DFT results

Compound	Space group	Theory	Average nearest-neighbor distance around K (CN = 9) [Å]
KRbGeI$_4$	Cmcm, orthorhombic	HSE06	3.969